Simulation summary

Yttrium at the silicon position (YSi) in 3C-CSi (charge state +1, 2 unpaired electrons) was studied in PBEsol (remark: from a small supercell, whose images affect the defect strongly), where its Y–C distance to the 3 nearest C neighbors equals 2.21 Å, its spring constant along the Y–C axis for each of the 3 nearest C atoms equals 9.2 eV/Å², its 4th shortest Y–C interatomic distance equals 2.22 Å and its k_stretch(Y–C) for the 4th nearest C equals 10.1 eV/Å².